compound & system & method & remark & result \\
\hline
M-phase (P21/c) Hf$_{0.5}$Zr$_{0.5}$O$_2$ ($\bar{1}$11) film with 6 layers of metal ions and vacuum on both sides & plane-by-plane Hf–Zr alternation, no passivation, Lu_Hf ×2 and V_O ×1 per 44 Å², dopants in the second cation plane & one-shot HSE06 on r2SCAN+rVV10 orbitals and geometries & not checked against measurements; includes a move of the O vacancy to the surface & E$_{sol}$, Lu from bixbyite Lu$_2$O$_3$, monoclinic HfO$_2$ given off 0.181 eV per Lu \\
a free-standing (101) film of 6 cation layers cut from anatase (I41/amd) TiO2 & 2×1 cell, bare, doped with 2 Lu for Ti and 1 O vacancy per 39 Å² cell, dopants in the outermost cation layer & r2SCAN on r2SCAN+rVV10 geometries & not checked against measurements & solution energy (taking up bixbyite Lu2O3 and giving off rutile TiO2) 0.881 eV per Lu; dopant-induced shift in the vacuum-level step ΔE$_{vac}$ (dopant side minus far side) -1.05 eV \\
free-standing 6-cation-layer (0001) slab of hexagonal P-3m1 La$_2$O$_3$ & 2×2 surface cell of 53 Å² with 1 Lu on La sites in the outermost cation layer, unterminated, Miller indices referred to a 3.9 × 3.9 × 6.1 Å cell & PBEsol on r2SCAN+rVV10 geometries & not checked against measurements & solution energy (taking up bixbyite Lu2O3 and giving off hexagonal La2O3) 1.071 eV per Lu; dopant-induced shift in the vacuum-level step ΔE$_{vac}$ (dopant side minus far side) -0.18 eV \\